Calculated properties

Q: What does ωB97M-V//PBE0-D3(BJ) give for the gas-phase reaction AlH2(Me-amd) → AlH + HMe-amd (HMe-amd: N,N'-dimethylacetamidine, Me-amd: N,N'-dimethylacetamidinate) (remark: this method missed its lab check on main-group barriers; the saddle lies below the separated products; a bond opens before this saddle, over an unknown barrier)?
A: The activation enthalpy of an individual reaction step at 298 K is 269.5 kJ/mol.

Task: estimate the ωB97M(2)//PBE0-D3(BJ) result for the gas-phase reaction Te(SiMe3)2 + H2O → Te(SiMe3)(OH) + SiHMe3 (remark: not checked against measurements; the barrier from the reactants' complex may be much higher).
Answer: enthalpy of activation, ΔH‡, at T = 298 K for a single step, with separated reactants as the zero of enthalpy 313.9 kJ/mol

Task: estimate the PW6B95-D3(BJ)//ωB97X-D3(BJ) result for the gas-phase reaction Hf(CH3O)(MeCp)2(CH3) + Si(OH)(NH2)3 → Hf(OSi(NH2)3)(CH3O)(MeCp)(CH3) + MeCpH (second reactant: a molecular model of a silanol on nitride; surface modeled: silicon nitride; MeCpH: 1-methylcyclopentadiene) (remark: not checked against measurements).
Answer: enthalpy of activation at 298 K (singlet pathway, from separated reactants) 51.8 kJ/mol

Q: What does r2SCAN-D4//PBE0-D3(BJ) give for the gas-phase reaction Hf(nPr)4 → HfH(nPr)3 + propene (remark: not checked against measurements; the saddle lies below the separated products)?
A: The single-step barrier height in enthalpy at 298 K is 107.7 kJ/mol.

Q: What does r2SCAN-D4//ωB97X-D3(BJ) give for the gas-phase silylation Ni(tmeda)Cl2 + Si2H6 → Ni(tmeda)(SiH3)Cl + SiH3Cl (tmeda: tetramethylethylenediamine) (remark: not checked against measurements)?
A: The transition-state enthalpy relative to the separated reactants at 298 K for the triplet pathway is 91.3 kJ/mol.

Q: What does ωB97M-V//PBE0-D3(BJ) give for the gas-phase reaction SbH2Et → SbH + C2H6 (remark: not checked against measurements; the products need a change of spin)?
A: The single-step barrier height in enthalpy at 298 K is 179.5 kJ/mol, the single-step barrier height in Gibbs free energy at 298 K and 1 bar is 178 kJ/mol, the single-step barrier height in Gibbs free energy at 500 K and 1 bar is 176 kJ/mol and the single-step barrier height in Gibbs free energy at 700 K and 1 bar is 176 kJ/mol.

Task: estimate the PBE0-D3(BJ) result for the gas-phase reaction Ca(OEt)2 → CaH(OEt) + MeCHO (remark: not checked against measurements; the saddle lies below the separated products).
Answer: single-step barrier height in enthalpy at 298 K 152.3 kJ/mol and entropy change from reactants to transition state at 298 K and 1 bar, one step 4 J/(mol K)

Task: estimate the ωB97M-V//ωB97X-D3(BJ) result for the gas-phase reaction Hf(CH3O)(MeCp)2(CH3) + Si(OH)(NH2)3 → Hf(OSi(NH2)3)(CH3O)(MeCp)2 + CH4 (second reactant: a molecular model of a silanol on nitride; surface modeled: silicon nitride) (remark: not checked against measurements).
Answer: enthalpy of activation at 298 K (singlet pathway, from separated reactants) 20.3 kJ/mol

Q: What does ωB97M-V//PBE0-D3(BJ) give for the gas-phase reaction AlH2(NEt2) → AlH + HNEt2 (remark: not checked against measurements; the program warned about an electronic state)?
A: The single-step barrier height in enthalpy at 298 K is 284.5 kJ/mol, the single-step barrier height in Gibbs free energy at 298 K and 1 bar is 283 kJ/mol, the single-step barrier height in Gibbs free energy at 500 K and 1 bar is 282 kJ/mol and the single-step barrier height in Gibbs free energy at 700 K and 1 bar is 282 kJ/mol.

Task: estimate the PBE0-D3(BJ)//ωB97X-D3(BJ) result for the gas-phase reaction HCl + SiH(OSiH3)3 → H2 + SiCl(OSiH3)3 (second reactant: a molecular model of a hydride; surface modeled: silica) (remark: not checked against measurements).
Answer: enthalpy of activation at 298 K (singlet pathway, from separated reactants) 117.7 kJ/mol

Q: What does PBE0-D3(BJ) give for the gas-phase reaction PH2(tBu) + H2O → PH2(OH) + isobutane (remark: not checked against measurements; the barrier from the reactants' complex may be much higher)?
A: The enthalpy of activation, ΔH‡, at T = 298 K for a single step, with separated reactants as the zero of enthalpy is 284.5 kJ/mol and the entropy of activation at 298 K and 1 bar (elementary step, from separated reactants) is -145 J/(mol K).

Task: estimate the CCSD(T)//PBE0-D3(BJ) result for the gas-phase reaction GeCl3(NEt2) → GeHCl3 + EtN=CHMe (remark: not checked against measurements).
Answer: single-step barrier height in enthalpy at 298 K 280.4 kJ/mol